Calculated properties

CHC adsorbed on N/Ti-terminated TiN(100)
functional: r2SCAN+rVV10//rev-vdW-DF2
remark: the same calculation in rev-vdW-DF2 missed its lab check
formation energy referenced to gas-phase CH₄ and H₂: 4.27 eV

atomic Si adsorbed on Co/Si-terminated CoSi(100)
functional: rev-vdW-DF2
remark: this method missed its lab check
formation energy referenced to gas-phase SiH₄ and H₂: -0.31 eV